Calculated properties

| Compound | Symmetry | System | Theory | Remark | Result |
|---|---|---|---|---|---|
| excess Au atom dissolved in fluorosilicate glass (SiOF) at 7% F | - | mean over cells' lowest sites | HSE06 on r2SCAN geometries | not checked against measurements; the glass is a bond-switching model | E(+1/0) - E$_{VBM}$ 4.07 eV; acceptor ionization energy (0/-1) 5.23 eV |
| w-AlN | - | Mg–C complex (Mg$_\text{Al}$–C$_\text{N}$), in its lowest form at each charge | DD-r2SCAN | the pair may not be bound; not checked against measurements | E(-1/-2) - E$_{VBM}$ 3.68 eV; linear pressure coefficient of ε(-1/-2) − E$_{VBM}$ 6 meV/GPa; pressure coefficient of E$_{C}$ − ε(-1/-2) 38 meV/GPa |
| wurtzite BeO | P63mc | Se on O's site | HSE06 | an unsure finite-size correction; the carriers may be the host's own; a charge may not be stable; the host's gap may be too narrow | E(+6/+4) - E$_{VBM}$ 0.32 eV; E$_{CBM}$ - E(+6/+4) 9.24 eV |
| zincite (ZnO) | - | Sb dopant on a Zn site (Sb$_\text{Zn}$), net spin 0 μB at charge +3 and 1 μB at charge +2, in a metastable form at charge +3 | DD-r2SCAN | one charge is never the lowest (negative U) | E(+3/+2) - E$_{VBM}$ 1.70 eV; E$_{CBM}$ - E(+3/+2) 1.65 eV |
| excess Ag atom in non-crystalline HfSiO$_{4}$ | - | mean over cells' lowest sites | r2SCAN+rVV10 on r2SCAN geometries | not checked against measurements; a learned potential made the glass | E(+2/+1) - E$_{VBM}$ 0.10 eV; E(+1/-1) - E$_{VBM}$ 3.50 eV |
| W substituting for Se in free-standing monolayer 2H-MoSe$_{2}$ | - | - | r2SCAN+rVV10 | such values missed their lab check | acceptor ionization energy (0/-1) 1.23 eV; E$_{CBM}$ - E(0/-1) 0.34 eV; (0/-1) charge transition level relative to the vacuum level -4.35 eV |
| hexagonal GaN | - | H–S complex (H$_\text{i}$–S$_\text{N}$), net spin 1 μB at charge +1 and 0 μB at charge 0, in a metastable form at charge +1 | DD-r2SCAN | one charge is never the lowest (negative U); the pair isn't bound at some charges | E(+1/0) - E$_{VBM}$ 1.50 eV; donor ionization energy (+1/0) 2.19 eV |
| InAl3P4 | P-43m | Cr on Al's site, an ordered alloy | DD-RSH-CAM | less sure for a partly filled d or f shell; a charge may not be stable; this method missed its lab check | E(+1/0) - E$_{VBM}$ 0.08 eV; donor ionization energy (+1/0) 2.47 eV |
| S3 Se1 Zn4 | P$\bar{4}$3m | Pt dopant on a Zn site (Pt$_\text{Zn}$), an ordered alloy | G0W0 from r2SCAN + r2SCAN relaxation energies | spin-orbit coupling matters here, and is left out; less sure for a partly filled d or f shell; the host's gap may be too narrow; not converged with the cell's size; not checked against measurements | E(-1/-2) - E$_{VBM}$ 2.93 eV |
| C | Fd-3m | Al on C's site next to Sn on C's site, in its lowest form at each charge | HSE06 | - | E(+1/0) - E$_{VBM}$ 3.32 eV; linear pressure coefficient of ε(+1/0) − E$_{VBM}$ 10 meV/GPa; pressure coefficient of E$_{C}$ − ε(+1/0) -5 meV/GPa |
| cassiterite (SnO$_{2}$) | - | Cr dopant on a Sn site (Cr$_\text{Sn}$), net spin 2 μB at charge 0 and 3 μB at charge -1 | r²SCAN | this method missed its lab check | acceptor ionization energy (0/-1) 1.28 eV; E$_{CBM}$ - E(0/-1) 0.50 eV |
| Si on S's site in free-standing monolayer 1T-ZrS2 | - | - | rev-vdW-DF2 | a carrier spreads over the cell; such values missed their lab check | E(0/-2) - E$_{VBM}$ 1.49 eV; E$_{CBM}$ - E(0/-2) -0.36 eV; (0/-2) charge transition level relative to the vacuum level -5.10 eV |